SrNi2In3 (P6/mmm) was studied in DFT (PBEsol), where its electronic DOS in a window of about ±0.2 eV centered on the Fermi energy equals 0.680 states/eV per atom, its polycrystalline shear modulus in the Voigt-Reuss-Hill approximation equals 34.68 GPa, its E_VRH equals 90.50 GPa, its single-crystal elastic constant C11 equals 108.0 GPa, its single-crystal elastic constant C12 equals 43.44 GPa and its single-crystal elastic constant C13 equals 71.91 GPa.
Within r2SCAN+D3(BJ)-ATM, 211 MAX phase vanadium aluminum carbide (ε_[112̄0] = -3%, uniaxial) is found to have an electronic DOS in a window of about ±0.2 eV centered on the Fermi energy of 0.509 states/eV per atom, a strain energy per atom of 11.16 meV atom⁻¹ and a uniaxial normal stress (compression negative) of -10.22 GPa.
Within DFT (r2SCAN), Sc3ZrCu2 (P4/mmm) (-1.2% biaxial strain in the (001) plane) is found to have an electronic DOS in a window of about ±0.2 eV centered on the Fermi energy of 0.824 states/eV per atom, a strain energy per atom of 2.629 meV atom⁻¹ and an average in-plane stress (tensile positive) of -1.782 GPa.
Within DFT (r2SCAN), InRu₃Sc₂ (#65) is found to have an electronic DOS in a window of about ±0.2 eV centered on the Fermi energy of 0.931 states/eV per atom, a Drude plasma energy ħω_p averaged over directions of 5.129 eV and a ρ × λ (directional average) of 9.079 10⁻¹⁶ Ω m².